Computed values

compound  space group  system  method  remark  result
gas-phase reaction HfEt4 + H2O → HfEt3(OH) + C2H6  -  -  CCSD(T)//PBE0-D3(BJ)  not checked against measurements; the reactants first form a complex; the barrier from the reactants' complex may be much higher  apparent enthalpy barrier of the single step at 298 K, relative to infinitely separated reactants -22.4 kJ/mol
low-density amorphous structure of InGaZnO$_{4}$ at 5.53 grams per cubic centimetre  -  O atom (neighbours Zn at 1.88 Å (which has 4 O), In at 2.06 Å (5 O), In at 2.13 Å (6 O); 3.4 Å from the defect) at an O vacancy (charge +1; the missing O was bonded to 2 In and 1 Ga; nearest metals Ga at 1.3 Å, In at 1.9 Å, In at 2.7 Å, Ga at 3.3 Å and Zn at 3.6 Å)  HSE06 on r2SCAN geometries  not checked against measurements; a learned potential made the glass; this form is never the stable one in HSE06  A$_{iso}$(¹⁷O) -30.5 MHz; principal ¹⁷O hyperfine coupling constant of smallest magnitude -20.5 MHz; oxygen-17 principal hyperfine parameter A of intermediate magnitude -20.7 MHz; ¹⁷O hyperfine principal value (largest in magnitude) -50.4 MHz
nitrided SiO2 on Si0.75Ge0.25(110) strained to Si  -  Si atom (bonded to 2 Si at 2.33 to 2.34 Å and 2 Ge at 2.38 Å; 8.7 Å into the Si0.75Ge0.25 from the interface) in a stack  HSE06  one small model of the interface  IAO partial charge on Si in the ground state 0.04 e
amorphous In-Ga-Zn oxide (In:Ga:Zn = 1:3:2)  -  Ga atom (neighbours O at 1.82, 1.83 and 1.85 Å; nearest metal Ga at 2.91 Å; 1.92 Å from the defect) with the most spin in its sphere at an O vacancy (charge +1; the missing O was bonded to 2 Ga and 1 Zn; nearest metals Ga at 1.6 Å, Ga at 1.9 Å, Zn at 2.1 Å, Zn at 3.8 Å and Ga at 3.8 Å)  r2SCAN  a learned potential made the glass; this form is never the stable one in HSE06  site-projected s spin magnetisation (PAW sphere) 0.059 electrons; n$_{p}$↑ − n$_{p}$↓ within the atomic PAW sphere 0.085 electrons; spin-up minus spin-down d occupation in the atom's PAW sphere 0.013 electrons
vacuum-separated ZrO$_{2}$ (101) slab containing 6 cation planes and constructed from the tetragonal structure (space group P42/nmc)  -  Miller indices based on a 3.6 × 3.6 × 5.2 Å unit cell, unpassivated, 2 Al_Zr + 1 V_O per 45 Å² cell, Al in the first subsurface cation layer  r2SCAN+rVV10  this method missed its lab check; the doped film is only metastable with the dopants in the middle  segregation energy E$_{seg}$ relative to the slab centre (negative = favourable) -0.531 eV per Al
clean W(110)  -  O atom (in Cl3MoO; bonded to Mo, and to W of the surface) of the adsorbed product of the step MoOCl4 → MoOCl3* + Cl*, surface coverage 0.88 nm⁻²  RPBE ΔSCF on r2SCAN+rVV10 geometries  its lab check passed, but had no case like this; not fully relaxed in its magnetic state; the product may have lower forms  Fermi-referenced O 1s XPS binding energy calibrated to a single measured peak 529.99 eV
vapor-phase elimination of atomic Cl from Al(GeH$_{3}$)Cl$_{2}$ to give Al(GeH$_{3}$)Cl  -  -  CCSD(T)//ωB97X-D3(BJ)  not checked against measurements  bond cleavage energy at 0 K 5.00 eV
gaseous Ga(SiMe3)Cl  -  name: chloro(trimethylsilyl)gallium  ωB97M-V//ωB97X-D3(BJ)  not checked against measurements  adiabatic ionization energy (rearranged cation) 5.26 eV
amorphous Al$_{2}$O$_{3}$ with 7.2 OH/nm²  -  N,N-dimethylaniline adsorbed, 1.11 nm² surface unit cell  r2SCAN+rVV10  one patch of a glass that a learned potential made; the slab has a lower form  change in the cell's dipole moment on adsorption (positive if its positive end points outward) 0.41 e Å; zero-point energy correction to the adsorption energy 0.10 eV; harmonic ΔS of adsorption at 250 °C and 1 bar -215 J/(mol K)
amorphous InGaZnO_x (In/Ga/Zn molar ratio 1/3/6)  -  O atom (bonded to 1 Ga and 3 Zn; 2.62 Å from the defect) at interstitial H (charge -1; as H on metal; nearest metals Zn at 1.6 Å, Ga at 2.4 Å, Zn at 2.8 Å, Zn at 2.9 Å and Zn at 3.0 Å)  r2SCAN  not checked against measurements; a learned potential made the glass; usually not the lowest form at this charge; without the cell's charged background, about 0.2 eV higher per unit of positive charge; with the core hole its sign may differ  initial-state chemical shift of the O 1s binding energy from its mean in the defect-free film -0.09 eV; ΔE$_{B}$(O 1s, initial state) with respect to the same site in the defect-free cell -0.08 eV
TiN(111), with a full layer of O in the places of the next N, after adsorbing 12.9 Cl per nm²  -  surface unit cell of 0.93 nm²  r2SCAN+rVV10  a rebuilt layer, which a real surface needn't reach; from a provisional projection  arithmetic mean of the Cl-Ti ICOHP over added Cl atoms bonded to 1 Ti -4.95 eV; avg. Cl-Ti bond order from ICOBI, added Cl on 1 Ti 1.09
gas-phase dissociative attachment (e + Al(SH)$_{3}$ → SH + Al(SH)$_{2}$⁻)  -  -  B2GP-PLYP-D3(BJ)//ωB97X-D3(BJ)  not checked against measurements  reaction threshold energy from thermochemistry at 0 K 1.99 eV
wurtzite-structure ZnO with 16.7% of its cation sites occupied by Cd  -  σ = 0, single SQS configuration, Zn$_{40}$Cd$_{8}$O$_{48}$  r2SCAN+rVV10  -  average effective coordination number of Zn 4.0; average bond distance of Zn to its bonded neighbors 1.971 Å; average effective coordination number of Cd 4.0; average bond distance of Cd to its bonded neighbors 2.172 Å; average effective coordination number of O 3.9; average bond distance of O to its bonded neighbors 1.990 Å
baddeleyite-type hafnia  -  interstitial Ag atom, total magnetic moment 0 μB for q = +1 and 1 μB for q = 0  HISS  one charge is never the lowest (negative U); from an extrapolated curve; such values missed their lab check  lattice relaxation energy in charge state 0, starting from the relaxed structure of charge state +1 1.00 eV; Huang–Rhys factor in charge state 0, starting from the geometry of charge state +1 27
amorphous SiBCN with 8 at.% H (Si$_{28}$B$_{24}$N$_{54}$C$_{8}$H$_{10}$ model)  -  reaction B-N + H2 → B-H + H-N of one molecule with one B-N bond, at one 1.55 Å bond picked for a low transition state, with the attacked B bonded to 3 N, and the leaving N to 2 B and 1 Si at angles of 105° and 118° to the bond, before the molecule comes  r2SCAN+rVV10  the glass is a bond-switching model  QTAIM charge of the attacked B center 2.26 e; net Bader charge on the departing N -2.28 e
isolated system of one neutral scandium atom and one neutral strontium atom  -  for the lowest-energy unrestricted determinant found  scalar-relativistic MP2  unlike r2SCAN's  number of spin-up minus spin-down electrons with the atoms 0.7 Å apart 1; number of spin-up minus spin-down electrons with the atoms 0.8 Å apart 1; number of spin-up minus spin-down electrons with the atoms 1.8 Å apart 1
Si$_{3}$N$_{4}$ (silicon nitride)  -  N primary knock-on atom (PKA), β-phase Si$_{3}$N$_{4}$, primary knock-on atom off the C$_{3}$ axes, 3-fold coordinated by Si, 182-atom simulation cell at 0 K, launched roughly 3° off [11$\bar{2}$0], 60° from head-on with a bonded neighbour, aimed to miss the N atom 2.5 Å ahead by 1.4 Å  r2SCAN molecular dynamics  not checked against measurements; from the kinematics of one head-on collision with a free atom  kinematic threshold energy E$_{th}$ of incident H ions for any lasting lattice damage 94.6 eV; kinematic threshold energy E$_{th}$ of incident He ions for any lasting lattice damage 34.3 eV; kinematic threshold energy E$_{th}$ of incident B ions for any lasting lattice damage 24.1 eV; kinematic threshold energy E$_{th}$ of incident F ions for any lasting lattice damage 24.3 eV; kinematic threshold energy E$_{th}$ of incident Ar ions for any lasting lattice damage 30.8 eV; kinematic threshold energy E$_{th}$ of incident As ions for any lasting lattice damage 44.6 eV
gas-phase dissociative ionization e⁻ + BMe(OH) → B(OH) + CH3⁺ + 2 e⁻  -  -  PBE0-D3(BJ)//ωB97X-D3(BJ)  not checked against measurements  reaction threshold energy from thermochemistry at 0 K 12.61 eV
gaseous MoH(CO)2  -  name: dicarbonylhydridomolybdenum  PBE0-D3(BJ)//ωB97X-D3(BJ)  not checked against measurements  vertical ionization energy 7.89 eV; VEA 1.24 eV
the gas-phase reaction Ge(Me-amd)2 + H2O → Ge(OH)(Me-amd) + HMe-amd  -  Me-amd: N,N'-dimethylacetamidinato  ωB97M(2)//PBE0-D3(BJ)  not checked against measurements; the barrier from the reactants' complex may be much higher  apparent enthalpy barrier of the single step at 298 K, relative to infinitely separated reactants 41.1 kJ/mol
HF$_{2}$⁻ attack on a Sn(OH)$_{3}$-OSn(OH)$_{3}$ cluster representing SnO$_{2}$ with Sn–O bond rupture in aqueous medium  -  no further explicit waters, etchant at 1 mol/L, an alternative to the lowest path found, a path on which the metal first binds the new group  LC-ωPBE-D3(BJ)/SMD//B3LYP-D4  this method missed its lab check; the metal has fewer neighbors than in many solids, so may react far more easily than its film; the metal may hold too few waters; with so few waters the separated reactants lie too high, so the etchant seems too reactive; ωB97M-V's barriers on metals are below measured ones; forms with a further bridge, which can be much lower, were left out  effective activation Gibbs energy at 25 °C (maximum rise above the lowest preceding minimum, reactants included) 106.0 kJ/mol
α-cristobalite SiO$_{2}$(101) with 4.9 single Si-OH groups per nm²  -  etch step (*O)2SiF2 + HCl(g) → (*O)SiClF2 + *OH (HCl breaking the Si-O back bond; once the site has reacted with 1 HF), surface unit cell of 1.63 nm²  r2SCAN+rVV10  not checked against measurements  adsorption energy E$_{ads}$ prior to reaction, with negative values for exothermic adsorption -0.50 eV; energy of reaction, separated reactants to product 0.17 eV; energy of reaction at the most stable site found, referenced to the separated reactants 0.03 eV
wurtzite Al$_{0.67}$Sc$_{0.33}$N with substitutional Zn on 6.25% of cations, charge-compensated by N vacancies on 2.08% of the N sublattice  -  σ = 0, single SQS configuration, Al$_{29}$Sc$_{16}$Zn$_{3}$N$_{47}$  LDA  -  longitudinal bulk acoustic wave velocity along the c axis, open circuit 8.20 km/s
bare C54-TiSi2(001)  -  reaction MoO2Cl2 → MoO2Cl* + Cl* at a full inhibitor layer of butanal (bound by butanal → C4H7O* + H*; 3.8 per nm²), less one molecule per cell,, 1.57 nm² cell, gas at 10 Pa  transition-state theory on optB88-vdW//r2SCAN+rVV10  not checked against measurements; an unconfirmed saddle; the inhibitors move aside, over an unknown barrier; the slab has a lower form; with estimated vibrations  activation energy for reaction out of the adsorbed state from the Arrhenius equation at 400 °C 0.84 eV; decadic logarithm of the rate coefficient in s⁻¹ for reaction out of the adsorbed state at 400 °C 7.0; log10 of the gross forward rate per site in s⁻¹ at 400 °C, not corrected for the reverse reaction 4.2
reaction AlH(N(CH3)2)* → Al(N(CH3)2)* + H* on Al-terminated Al3Ti(110)  -  -  r2SCAN+rVV10//rev-vdW-DF2  this method puts whole depositions too far uphill  reaction energy with each species adsorbed separately 0.53 eV
NiSi$_{2}$ (nickel disilicide)  -  type-B ledge (close-packed, with a triangular microfacet as its riser) on the (111)-oriented surface, fluorite structure, unreconstructed, terrace ending in a whole Si-Ni-Si layer, one layer high, from the vicinal (110) surface with terraces 4.4 Å wide, lowest-energy edge termination in PBEsol at midway chemical potentials, whose least coordinated atom is Ni with 6 neighbours, stoichiometric, mean over the Si atoms with 7 neighbours within 2.80 Å  PBEsol  -  z − z$_{bulk}$ (z along the outward normal of the vicinal surface) 0.01 Å; average relative bond-length change Δd/d$_{bulk}$ 0.5 %
bare Ru(0001)  -  surface Ru atom (bonded to 9 Ru, and to C and Ni of the adsorbate; 0.1 Å above the adsorbate-free surface's top heavy atom; one of 2 alike) beside the adsorbed product of the step Ni(CO)4 → Ni(CO)3* + CO*, coverage 0.99 per nm²  r2SCAN+rVV10  the product may have lower forms  shortest Ru-Ru bond distance 2.67 Å; largest bonded Ru–Ru distance 2.81 Å; bond length between surface Ru and adsorbate C 1.91 Å; bond length between surface Ru and adsorbate Ni 2.56 Å
fcc Rh asymmetric 52.2° Σ75 GB (3 $\bar{4}$ 0)/(2 $\bar{1}$1 10) with O segregation  -  lowest-energy structure located, 5.54 solutes per nm²  r2SCAN  not checked against measurements; the solute changed the boundary's structure  Ē_seg per solute atom from the most stable bulk Rh site, negative if bound -1.88 eV
the gas-phase reaction TaCl4(Me-amd) → TaCl3(Me-amd) + Cl  -  Me-amd: N,N'-dimethylacetamidinato  a collision-limit estimate on PBE0-D3(BJ)  not checked against measurements  log10(k∞,max/s⁻¹) at 200 °C -24.4; log10(k∞,max/s⁻¹) at 300 °C -17.1; log10(k∞,max/s⁻¹) at 400 °C -12.0
diffusion of the Ni self-interstitial along the (011) twin boundary in MnP-type NiSi  -  -  r2SCAN  not checked against measurements  defect segregation energy with respect to bulk NiSi (negative = bound) -0.21 eV
amorphous In-Ga-Zn oxide (In:Ga:Zn = 2:1:1)  -  O atom (bonded to 2 In and 1 Ga; 3.93 Å from the defect) at interstitial H (charge -1; as a hydroxyl; nearest metals In at 2.8 Å, In at 2.8 Å, In at 2.9 Å, In at 3.0 Å and In at 3.1 Å)  r2SCAN  not checked against measurements; a learned potential made the glass; it may ionize in a larger cell; metals trap two of the electrons, and in HSE06 such forms are almost never as stable as charge +1; includes a lasting rearrangement of the glass; without the cell's charged background, about 0.2 eV higher per unit of positive charge; with the core hole its sign may differ  initial-state chemical shift of the O 1s binding energy from its mean in the defect-free film -0.35 eV; ΔE$_{B}$(O 1s, initial state) with respect to the same site in the defect-free cell -0.30 eV
diamond cubic Si  Fd-3m  Sn on Si's site next to interstitial H, net spin 0 μB at charge +1 and 1 μB at charge 0, in a metastable form at charge 0  HSE06  one charge is never the lowest (negative U); such values missed their lab check  lattice relaxation energy in charge state +1, starting from the relaxed structure of charge state 0 0.08 eV; Huang–Rhys factor in charge state +1, starting from the geometry of charge state 0 6.8; effective vibrational energy ħΩ of the charge +1 state along the +1/0 configuration coordinate 11 meV; lattice relaxation energy in charge state 0, starting from the relaxed structure of charge state +1 0.06 eV; Huang–Rhys factor in charge state 0, starting from the geometry of charge state +1 4.7; effective vibrational energy ħΩ of the charge 0 state along the +1/0 configuration coordinate 13 meV